Computed values

Formula, Space group, Method, Elastic constant (C44) [GPa], Elastic constant (C55) [GPa], Elastic constant (C66) [GPa]
Gd(SeO₃)Cl, Pnma, r2SCAN, 16.9, 35.2, 4.7